Computed values

Within rev-vdW-DF2//r2SCAN+rVV10, atomic O adsorbed on amorphous SiO2 with 4.1 Si-CH3 per nm² (0.69/nm² coverage) (remark: not checked against measurements; one small patch, and a learned potential made the glass; at best metastable, as a reacted form is lower in r2SCAN+rVV10; a bond of the surface opens) is found to have an E_slab+ads − E_slab − E_ads,free of -2.07 eV and a binding energy relative to ½ O2 (negative = more stable than ½ O2) of 1.01 eV. Within r2SCAN+rVV10//rev-vdW-DF2, cyclo[CH2CH2CH2CH2CH2CH2] adsorbed on Si-terminated C54-TiSi2(111) (remark: the same calculation in rev-vdW-DF2 missed its lab check) is found to have a chemisorption or physisorption energy (negative if bound) of -0.43 eV and a formation energy relative to CH4(g) and H2(g) of 3.92 eV. atomic hydrogen on the bare Ru(10-10) surface (1.09/nm² coverage) was studied in rev-vdW-DF2 (remark: the same calculation in r2SCAN+rVV10 missed its lab check), where its E_slab+ads − E_slab − E_ads,free equals -2.98 eV and its binding energy relative to ½ H2 (negative = more stable than ½ H2) equals -0.55 eV. adsorbed H2O on Si(110):H with every surface Si site bearing one H (undissociated, 0.80 molecules/nm²) was studied in r2SCAN+rVV10 (remark: not checked against measurements), where its E_slab+ads − E_slab − E_ads,free equals -0.14 eV. Within HSE06-D3//r2SCAN+rVV10, adsorbed MoOCl4 on a bare monoclinic WO3 (001) surface (undissociated, 0.92 molecules/nm²) (remark: not checked against measurements) is found to have an E_slab+ads − E_slab − E_ads,free of -1.22 eV. SiH3(NMe2) adsorbed on hydroxylated wurtzite ZnO(10-10), with 3.0 terminal OH, 3.0 bridging OH and 3.0 H2O per nm² (undissociated, 0.75 molecules/nm²) was studied in HSE06-D3//r2SCAN+rVV10 (remark: not checked against measurements; at best metastable, as a reacted form is lower in r2SCAN+rVV10), where its E_slab+ads − E_slab − E_ads,free equals -0.59 eV. atomic Cl adsorbed on Mo/Si-terminated tetragonal MoSi2(110) was studied in RPBE//rev-vdW-DF2 (remark: the same calculation in rev-vdW-DF2 missed its lab check), where its chemisorption or physisorption energy (negative if bound) equals -3.26 eV and its formation energy relative to HCl(g) and H2(g) equals -1.06 eV. Within rev-vdW-DF2//r2SCAN+rVV10, HNEt2 adsorbed on fluorinated monoclinic HfO2(-111), with 18.3 F per nm² (coverage 0.76 per nm², intact) (remark: not checked against measurements; the surface is metastable, as it has a lower form; a bond of the surface opens) is found to have an E_slab+ads − E_slab − E_ads,free of -1.12 eV. pyrrole adsorbed on 4H-SiC(0001), with one OH on each top Si atom (coverage 1.02 per nm², intact) was studied in ωB97M-V//r2SCAN+rVV10 (remark: not checked against measurements; an idealized termination), where its E_slab+ads − E_slab − E_ads,free equals -0.49 eV. Within ωB97M-V//r2SCAN+rVV10, tricarbonyl(1,3-cyclohexadiene)ruthenium adsorbed on Si0.5Ge0.5(100)-(2×1), with one H on each dimer atom (coverage 0.82 per nm², intact) (remark: not checked against measurements; one random arrangement of the alloy) is found to have an E_slab+ads − E_slab − E_ads,free of -0.61 eV. Within CCSD(T)-corrected RPA+rSE//r2SCAN+rVV10, freestanding monolayer h-BN with adsorbed H2S (undissociated, 0.74 molecules/nm²) (remark: not checked against measurements) is found to have an E_slab+ads − E_slab − E_ads,free of -0.16 eV. Within RPBE//rev-vdW-DF2, MoO2Cl2 adsorbed on Mo(110) precovered with 10.7 Si per nm² (1.12 nm² cell) (remark: the same calculation in rev-vdW-DF2 missed its lab check on clean surfaces; an adsorbed state may be short-lived) is found to have a chemisorption or physisorption energy (negative if bound) of -0.86 eV. acetic acid adsorbed on amorphous Al2O3 with 7.2 OH per nm² (undissociated, 0.90 molecules/nm²) was studied in ωB97M-V//r2SCAN+rVV10 (remark: not checked against measurements; one small patch, and a learned potential made the glass; the surface is metastable, as it has a lower form), where its E_slab+ads − E_slab − E_ads,free equals -1.34 eV. HI adsorbed on the Al-terminated (110) surface of γ-TiAl was studied in optB88-vdW//rev-vdW-DF2 (remark: the same calculation in rev-vdW-DF2 missed its lab check), where its chemisorption or physisorption energy (negative if bound) equals -0.33 eV. Within r2SCAN+rVV10, hexafluorobutadiene adsorbed on bare rutile SnO2(110) (coverage 0.78 per nm², intact) (remark: not checked against measurements; electrons probably enter the slab's conduction band, so it's sensitive to the cell and method; a lower structure may have been missed; depends on the slab's thickness) is found to have an E_slab+ads − E_slab − E_ads,free of -2.86 eV. Cu(111) with adsorbed H2 and no other surface species or termination layer (undissociated, 1.14 molecules/nm²) was studied in vdW-DF2 (remark: the same calculation in r2SCAN+rVV10 missed its lab check; at best metastable, as a reacted form is lower in r2SCAN+rVV10), where its E_slab+ads − E_slab − E_ads,free equals -0.05 eV.